crystal, case, functional, remark, ΔETS relative to the clean surface (gas-phase reference for both) [eV]
the reaction (CH3)2NNH2* → N(CH3)2* + NH2* on Ru(0001) precovered with 9.8 NH per nm², 1.02 nm² cell, optB88-vdW//rev-vdW-DF2, "the same calculation in rev-vdW-DF2 missed its lab check on clean surfaces' barriers; the layer rearranges into a higher form than its reference, and a lower one may exist; it binds differently on the clean surface", 1.45
reaction Rh(acac)(cod)* → Rh(cyclo[CCH2CH2CHCHCH2CH2CH])(acac)* + H* on Rh(211) precovered with 5.6 Al per nm², "1.78 nm² cell, acac: acetylacetonate, cod: 1,5-cyclooctadiene", RPBE//rev-vdW-DF2, the clean surface was searched harder than the layer, 0.00
N2H4* → 2 NH2* on C6H6-precovered Mo(110) (1.7 C6H6/nm²), 1.75 nm² cell, rev-vdW-DF2, this method missed its lab check on clean surfaces' barriers; the clean surface's cell may differ in width, 0.28